Calculated properties

| crystal | case | theory | result |
|---|---|---|---|
| H/Si(110) at a coverage of one H on every top-layer Si atom | etch step H2O2(g) → H2O (near the surface, with no covalent bond to it) + O (on the site's own Si and its neighbour Si), with the surface's Si-Si (the named bond) parted (the first reaction of H2O2 near the Si-Si chain bond of (*Si)(*SiH)2SiF), 1.25 nm² cell | r2SCAN+rVV10 | change in the cell's outward dipole (at the transition state, from the surface before the step) -0.07 e Å; Hirshfeld charge of the reacting Si atom (at the transition state) 0.20 e; change in the cell's outward dipole (with the products adsorbed, from the surface before the step) -0.19 e Å |
| monolayer MoS2, with one top S in 16 missing | etch step ClF3(g) → ClF2 (near the surface, with no covalent bond to it) + F (on 3 Mo), where the ClF2 is held as an anion (ClF3 breaking its Cl-F bond), 1.40 nm² cell | r2SCAN+rVV10 | change in the cell's outward dipole (with the products adsorbed, from the surface before the step) -1.06 e Å |